Calculated properties

At the HISS level, C substituting for Si close to the interface of SiO$_2$ with the polar 4H-SiC surfaces (1.3 Å into the amorphous SiO2 from interface 2, the C face, (000-1), of 4H-SiC against SiO2, at a site bonded to 4 O) (remark: one site in one model; a metastable level in HSE06; the same calculation in HSE06 missed its lab check) shows a +2/+1 CTL referenced to the 4H-SiC VBM of 0.36 eV and a +1/0 CTL referenced to the 4H-SiC VBM of 0.11 eV.

According to HISS, interstitial C near the interface of Al2O3 on 4H-SiC(0001) (3.6 Å into the 4H-SiC from interface 2, the C face, (000-1), of 4H-SiC against Al2O3, bonded to 1 C + 3 Si at charge +2, bonded to 1 C + 3 Si at charge -2) (remark: one site in one model; a metastable level in HSE06; includes a wider rearrangement of the stack; not converged with the cell's size; the same calculation in HSE06 missed its lab check) has a +2/+1 CTL referenced to the 4H-SiC VBM of 1.56 eV and a +1/0 CTL referenced to the 4H-SiC VBM of 1.11 eV.